DFT results

With PBEsol, we obtain for NiCdF6 (R-3, rhombohedral) (remark: doubtful) an electron effective mass of 3.38 m_e.
Calculations on CsZnP (P-6m2) with r2SCAN+D3(BJ) (remark: doubtful) yield an electron effective mass of 0.37 m_e.
With LDA, we obtain for CaGeSe2O8 (R-3m) an electron effective mass of 0.43 m_e.
With r²SCAN, we obtain for GaSeTe (P1, triclinic) (remark: doubtful) an electron effective mass of 0.36 m_e.
Calculations on Sr3Sc2O6 (I4/mmm, tetragonal) (under +6.75% shear between [100] and [001]) with r2SCAN+rVV10 yield an electron effective mass of 1.31 m_e.
Calculations on RuAgF6 (R-3, rhombohedral) (-2.4% [0001] uniaxial strain) with r²SCAN (remark: doubtful) yield an electron effective mass of 1.88 m_e.
With SCAN, we obtain for KGaSnS4 (I-4, tetragonal) an electron effective mass of 0.48 m_e.
With r²SCAN, we obtain for tetragonal AIS (-0.5% [110] uniaxial strain) an electron effective mass of 0.13 m_e.
Calculations on Mn3WO6 (R-3) (-0.5% uniaxial strain along [11-20]) with r²SCAN (remark: not the ground state; doubtful) yield an electron effective mass of 1.84 m_e.
With LAK, we obtain for TaVO5 (Pmc2_1, orthorhombic) (ε_biax = +1.5% in the (001) plane) an electron effective mass of 1.78 m_e.
Calculations on NaGaW2O8 (P-3m1, trigonal) with MS0 yield an electron effective mass of 2.34 m_e.
With TM, we obtain for C10H18 (P2_1/c, monoclinic) (at 1.5 GPa) (remark: doubtful) an electron effective mass of 1.87 m_e.
With GLLB-SC, we obtain for SiGe (P-6m2) (+1.5% biaxial strain in the (10-10) plane) an electron effective mass of 0.34 m_e.
Calculations on ZnHgV2O7 (C2/m) (C2 order with 67% unlike pairs) with r²SCAN (remark: doubtful: two programs disagree under PBEsol) yield an electron effective mass of 1.72 m_e.
Calculations on CdSbSe2Cl (C2/m, monoclinic) with r2SCAN+D3(BJ)-ATM yield an electron effective mass of 0.28 m_e.
Calculations on YOI (yttrium oxyiodide) (R-3m, rhombohedral) with LDA yield an electron effective mass of 1.27 m_e.
Calculations on C10H6Cl2N2S2 (P-1, triclinic) (at 2 GPa) with optB88-vdW yield an electron effective mass of 0.89 m_e.
Calculations on AgZnGaS3 (Cm, monoclinic) (under biaxial strain of +2% in the (001) plane, other dimensions fixed) with HSE06 yield an electron effective mass of 0.19 m_e.
With PBEsol, we obtain for Sc2SnTe (I-42d, tetragonal) (remark: doubtful: the gap is so narrow that the bands may be inverted) an electron effective mass of 1.15 m_e.
Calculations on CsGeBiI6 (P-31c, trigonal) with PBEsol yield an electron effective mass of 0.53 m_e.
Calculations on Ga5Al3AsSb7 (Pmm2, orthorhombic) with PBEsol (remark: doubtful: the gap is so narrow that the bands may be inverted) yield an electron effective mass of 0.12 m_e.
Calculations on Cd2TaN3 (C2/m) (+0.8% uniaxial strain along [100]) with r²SCAN (remark: doubtful) yield an electron effective mass of 0.30 m_e.
With PBEsol, we obtain for Li3MoO3Br3 (R3, rhombohedral) an electron effective mass of 1.92 m_e.
Calculations on MgNbOsAl (F-43m, cubic) with vdW-DF yield an electron effective mass of 0.31 m_e.
Calculations on Pb2H2Cl4 (P21/c) with rVV10 yield an electron effective mass of 0.79 m_e.
Calculations on kyanite (Al2SiO5) (P-1) (-2.4% uniaxial strain along [100]) with r²SCAN yield an electron effective mass of 0.42 m_e.
Calculations on AgBi3S5 (C2/m, monoclinic) (ε_biax = +3% in the (100) plane) with r²SCAN yield an electron effective mass of 0.29 m_e.
Calculations on Ag3P11 (Cm, monoclinic) (under biaxial strain of -4.5% in the (001) plane, other dimensions fixed) with PBEsol yield an electron effective mass of 0.39 m_e.
Calculations on AgHf2N3 (P-3m1) (on the lattice of NaHf2N3) with HSE06 yield an electron effective mass of 0.59 m_e.
Calculations on GeSi5 (P2/c, monoclinic) (ε_biax = +1% in the (001) plane) with PBEsol (remark: doubtful: the gap is so narrow that the bands may be inverted) yield an electron effective mass of 0.28 m_e.
With HSE06+D3(BJ), we obtain for C3H20N4O10 (Fmm2, orthorhombic) (at 2 GPa) an electron effective mass of 0.65 m_e.
Calculations on Bi2Te3 (bismuth(III) telluride) (P2_1/m, monoclinic) with PBEsol yield an electron effective mass of 0.12 m_e. Experiment gives Bi2Te3 (tetradymite, R-3m) an electron mass of 0.58 m_e (density-of-states).